Simulation summary

Compound & Case & Functional & Remark & Exit angle of the reflected Ar (from the normal) [degrees] & Scattering angle of the reflected Ar (from its incident direction) [degrees] \\
\hline
chlorinated monoclinic HfO₂(1̄11) bearing 2.3 terminal Cl/nm² and 6.9 μ-Cl/nm² & one impact of a neutral 25 eV Ar atom, polar angle 0°, aim offset 0.1 Å from the middle of the largest open gap between the top atoms, incoming line 0.14 Å from O (0.6 Å below top) and 1.89 Å from Hf (0.1 Å below top), 0 K substrate & r2SCAN molecular dynamics & not checked against measurements; one trajectory, not a mean & 9 & 171 \\
α-quartz SiO₂(0001) with a geminal silanol density of 9.7 nm⁻² & one impact of a neutral 25 eV Ar atom, incident along the normal, aimed at a point 0.1 Å from the highest Si atom, on a line that passes 1.36 Å from O at the top and 1.42 Å from O 0.2 Å below the top, slab at 0 K & r2SCAN molecular dynamics & not checked against measurements; one trajectory, not a mean & 33 & 147 \\
rearranged amorphous Si₃N₄ with F and NH & one impact of a neutral 15 eV Ar atom, polar angle 0°, aim offset 0.1 Å from the middle of the largest open gap between the top atoms, incoming line 0.24 Å from H (1.7 Å below top) and 0.37 Å from N (2.5 Å below top), 0 K substrate & r2SCAN molecular dynamics & not checked against measurements; one trajectory, not a mean; a learned potential made the glass & 22 & 158 \\